DFT results

AlN glass, one Ar atom, static structure, most stable location in one simulation box, center-to-nearest-atom distance in undisturbed glass: 0.78 Å, shortest contact: Ar···Al 2.52 Å / r2SCAN+rVV10 (remark: a learned potential made the glass; bonds of the glass change) / Ar Bader charge: -0.14 e / largest atomic displacement u_max (glass atoms only): 2.04 Å / energy cost of deforming the glass: 1.53 eV / residual strain energy E_strain after removing the gas: 1.23 eV
SiOₓ (amorphous, x = 1.75, cell formula Si₄₀O₇₀), one Ar atom, transition state with closest guest–host pair Ar···O at 2.71 Å, in one cell's bottleneck, bounded by a ring of 7 Si plus 6 O and centred 2.44 Å from the nearest atom of the glass without the guest / r2SCAN+rVV10 (remark: the glass is a bond-switching model) / Ar Bader charge: -0.01 e / largest atomic displacement u_max (glass atoms only): 0.28 Å / energy cost of deforming the glass: 0.21 eV